First-principles data

Ag₃MgSr₂ (No. 8); r²SCAN; mean Bader effective charge Q_B of Sr 1.32 e; mean Bader effective charge Q_B of Mg 1.00 e; mean Bader effective charge Q_B of Ag -1.21 e
Rh₆CrV₃ (No. 11); r²SCAN; mean Bader effective charge Q_B of V 1.14 e; mean Bader effective charge Q_B of Cr 0.79 e; mean Bader effective charge Q_B of Rh -0.70 e